When CCHCHC adsorbed on Ru(0001) precovered with 9.8 O per nm² (1.02 nm² cell) is calculated with r2SCAN+rVV10//rev-vdW-DF2 (remark: the same calculation in rev-vdW-DF2 missed its lab check on clean surfaces), the formation energy ΔEf with respect to gaseous CH4 and H2 is 5.45 eV and the change in E_ads with respect to the pristine surface (positive = less strongly bound) is 1.64 eV. When the reaction Ru(CO)3(tmm·H)* + H2 → Ru(CO)2(tmm·H)(H2)* + CO on methylated amorphous SiO2 (a model of SiOCH), with 2.8 Si-CH3 and 1.4 OH per nm², carrying the product of O-H* + Ru(tmm)(CO)3 → O-Ru(CO)3(tmm·H)* (1.45 nm² cell, gas at 10 Pa) is calculated with transition-state theory on ωB97M-V//r2SCAN+rVV10 (remark: not checked against measurements; a lower path may exist; one patch of a glass that a learned potential made; the precursor's own reaction is doubtful; the slab may have a lower form; with estimated vibrations), the log10[k(250 °C)/s⁻¹] for the adsorbed precursor state reacting is -4.8. When an O atom (of a hydroxyl; neighbours Zn at 2.03 Å (which has 5 O), In at 2.14 Å (3 O); H at 0.977 Å; 0.98 Å from the defect) at interstitial H (charge -1; as a hydroxyl; nearest metals Zn at 2.5 Å, Ga at 2.5 Å, In at 2.6 Å, In at 2.7 Å and Zn at 3.0 Å) in reduced-density amorphous InGaZnO4 (ρ = 5.24 g cm⁻³) is calculated with r²SCAN (remark: not checked against measurements; a learned potential made the glass; metals trap two of the electrons, and in HSE06 such forms are almost never as stable as charge +1; includes a lasting rearrangement of the glass; without the cell's charged background, about 0.2 eV higher per unit of positive charge; with the core hole its sign may differ), the initial-state chemical shift of the O 1s binding energy from its mean in the defect-free film is 0.20 eV and the initial-state O 1s core-level shift (CLS) from the same atom's binding energy in the pristine structure is 0.41 eV. We ran rev-vdW-DF2 on the decomposition of the BH adsorbate to B and H adatoms on cobalt (0001) (remark: this method missed its lab check) and found that its ETS − EIS, with the adsorbed reactant as initial state is 0.66 eV. We ran PBE0-D3(BJ) on the gas-phase reaction BH2(CF3) → BH + CHF3 and found that its magnitude of the imaginary frequency at the transition state is 1156 cm⁻¹, its B-H distance of the breaking bond at the TS is 1.300 Å, its B-C distance of the breaking bond at the TS is 2.254 Å and its C···H separation in the TS structure for the nascent bond is 1.408 Å. When a struck Ge lattice atom in ordered Si0.5Ge0.5 (#216) (bonded to 4 Si, 144-atom cell at 0 K, kicked about 3° off [111], 68° from pointing at a bonded neighbour, on a line that passes 2.1 Å from the Si atom 4.1 Å ahead, one trajectory after a recoil of 13.1 eV) is calculated with HSE06 on r2SCAN geometries (remark: not checked against measurements), the excess energy of the relaxed damaged cell over the undamaged cell is 7.29 eV. When wurtzite AlN co-doped with Mg (8.33% of cation sites) and Hf (8.33% of cation sites) ((0001) film at -1% biaxial strain, one quasi-random Al40Mg4Hf4N48 cell) is calculated with PBEsol (remark: not checked against measurements), the static dielectric constant perpendicular to c at fixed strain is 8.73 and the static dielectric constant parallel to c at constant strain, ε∥^S is 11.22. When the 6-cation-layer free-standing (100) slab of C2/m θ-Al2O3 (indexed on a 11.8 × 2.9 × 5.6 Å cell, 2×1 cell, with 3 HF taken up on each face per 33 Å² cell) is calculated with r2SCAN+rVV10 (remark: not checked against measurements; some molecules are loosely bound and turn easily; sensitive to the arrangement of H; the k-mesh can miss a band edge), the ionization energy averaged over both surfaces is 8.09 eV, the electron affinity χ (two-surface average) is 2.53 eV and the theoretical Eg (counting any surface states) is 5.56 eV. When the initial uptake of (diisopropylamino)silane after the inhibitor (dimethylamino)trimethylsilane (100 Pa; a layer with a one-molecule gap in each cell wherever it stays) on adsorbate-free W(110) against non-crystalline Si3N4 with 4.3 NH2 and 4.3 NH per square nanometre (precursor at 10 Pa) is calculated with transition-state theory on optB88-vdW//r2SCAN+rVV10 (no better than guessing on published processes) (remark: r2SCAN+rVV10 missed its lab check on sticking probabilities; first steps on ideal surfaces, not a film's selectivity; one patch of a glass that a learned potential made; the slab has a lower form; this approach missed its lab check on selectivity; uptake on Si3N4 may be too low; uptake on W(110) may be too high), the log10 of the uptake rate ratio of W(110) to Si3N4 at 150 °C is 11.4, the log10 of the uptake rate ratio of W(110) to Si3N4 at 250 °C is 10.4 and the log10 of the uptake rate ratio of W(110) to Si3N4 at 350 °C is 9.8. When a surface O atom (bonded to H and Hf, and to Hf of the adsorbate; level with the adsorbate-free surface's top heavy atom; one of 2 alike) beside intact adsorbed HfBr4 on amorphous HfO2 surface with OH at an areal density of 6.7 nm⁻² (coverage 0.84 per nm²) is calculated with r2SCAN+rVV10 (remark: one small patch, and a learned potential made the glass), the r(O-H) is 0.97 Å, the r(O-Hf) is 2.16 Å and the O–Hf bond length to the adsorbate is 2.14 Å. When substitutional tin paired with substitutional boron in silicon (Si) (charge -1, C3v symmetry, local vibrational mode: the 2nd highest of 2) is calculated with r²SCAN, the harmonic vibrational wavenumber is 564 cm⁻¹, the harmonic mode frequency ω (64-site supercell, Brillouin zone sampled at one point) is 545 cm⁻¹ and the mode wavenumber in the harmonic approximation (defect B as B-10 rather than B-11) is 587 cm⁻¹. When CCHCHCHO adsorbed on Mo(321) is calculated with r2SCAN+rVV10//rev-vdW-DF2 (remark: the same calculation in rev-vdW-DF2 missed its lab check), the E_form (ref. CH4(g), H2O(g), H2(g)) is 2.55 eV.